DFT results

Compound & Case & Theory & Remark & Result \\
\hline
clean (2×2)-reconstructed InP(111)A surface & reaction CBr4(g) → CBr3* + Br* (dissociative adsorption; CBr3 goes to the P atom and Br to the In atom) at two bonded surface atoms (bare In and bare P), slab model with a 1.80 nm² lateral cell & rev-vdW-DF2//r2SCAN+rVV10 & r2SCAN+rVV10 missed its lab check on barriers; a spin crossing wasn't calculated & activation energy from the adsorbed state 0.26 eV; ΔE‡ measured from the infinitely separated reactants -0.24 eV; reverse reaction barrier 0.90 eV; max(E$_j$ − E$_i$) over all states i and later states j of the reaction path 0.26 eV \\
amorphous oxide of In and Ga in the atomic ratio 1:1 & O atom (bonded to 1 In and 2 Ga; 2.89 Å from the defect) at an O vacancy (charge +2; the missing O was bonded to 1 In and 2 Ga; nearest metals Ga at 1.8 Å, Ga at 2.3 Å, In at 2.5 Å, In at 3.1 Å and In at 3.4 Å) & HSE06 on r2SCAN geometries & such values missed their lab check; a learned potential made the glass & NQCC C_Q for ¹⁷O 5.89 MHz \\
0°-twist heterobilayer with CdCl$_2$ above GaSe shifted laterally from AbbA BcA to AbbA CaB stacking & registry given bottom first, anions in caps, strained to a shared lattice constant a & r2SCAN+rVV10 & not checked against measurements & unit cell length a 3.769 Å; biaxial strain ε applied to the GaSe layer 0.48 %; biaxial strain ε applied to the CdCl$_2$ layer -1.14 %; change in the electrostatic potential jump, upper minus lower vacuum -4.7 mV; magnitude of ΔP_2D/2 on switching (out-of-plane dipole per unit area) 0.021 pC/m; interlayer binding energy (in AbbA CaB stacking) 13.05 meV/Å² \\
pristine (110) face of RuO$_2$ & ordered monolayer of the sulfonic acid C12H26O3S (R-SO3H → RSO3* + H*, R = dodecyl, H* on a surface anion), grafting density 2.55 molecules/nm², 1 per simulation cell & optB88-vdW on rev-vdW-DF2 geometries & not checked against measurements; r2SCAN+rVV10's magnetism here may be an artefact; without spin, though the layer may be magnetic & ΔE$_{rxn}$ per molecule (vs uncoated surface + gas, negative if favourable) -4.49 eV \\
c-Si & defect pair of a Cr interstitial and substitutional In, charge 0, spin 5/2, about C3v symmetry, nucleus: Si with 3 Si at 2.33 to 2.37 Å, 1 In at 2.60 Å and 1 Cr at 2.81 Å, 2.81 Å from the atom with the most spin, mean of 3 alike & PBEsol on HSE06 geometries & - & net unpaired spin inside the atomic Voronoi polyhedron 0.069 electrons \\
substitutionally Ni-doped Σ5 (310)[001] symmetric tilt GB in fcc Cu & coverage of 1 Ni per 0.20 nm² of grain boundary, loaded in tension perpendicular to the boundary at 0 K without Poisson contraction, 40-site bicrystal supercell with a smallest lateral dimension of 3.6 Å and boundaries separated by 12 Å, strain referenced to the pristine bicrystal's length & DFT-r2SCAN & the boundary hardly binds this guest, so it's unlikely to reach this coverage; not fully relaxed & radius of the largest empty sphere between nuclei at 18% strain 2.6 Å; largest lateral relative displacement of neighbouring atom pairs at 18% strain 1.1 Å \\
reaction 3 HfBr4(g) + 9/2 (CH3)2NNH2(g) → Hf3N4(s) + 9/2 CH3NCH2(g) + 12 HBr(g) + 1/2 NH3(g) & - & RPBE//rev-vdW-DF2 & this method missed its lab check, putting depositions too far uphill & E$_{elec}$(products) − E$_{elec}$(reactants) 7.95 eV; Gibbs free energy change at 200 °C for gaseous reactants and products each at 1 bar 0.13 eV; Gibbs free energy change at 300 °C for gaseous reactants and products each at 1 bar -1.13 eV; Gibbs free energy change at 400 °C for gaseous reactants and products each at 1 bar -2.40 eV \\
one Zn adatom on unpassivated Ge(100) with buckled Ge–Ge dimers in a p(2×2) arrangement & - & transition-state theory on HSE06//r2SCAN+rVV10 with r2SCAN+rVV10's prefactor & the same calculation in r2SCAN+rVV10 missed its lab check on barriers & adatom hop rate per path along the second-easiest diffusion direction at 25 °C 440 s⁻¹; adatom hop rate per path along the second-easiest diffusion direction at 100 °C 60000 s⁻¹; adatom hop rate per path along the second-easiest diffusion direction at 250 °C 1.6e+07 s⁻¹; adatom hop rate per path along the second-easiest diffusion direction at 400 °C 3.6e+08 s⁻¹ \\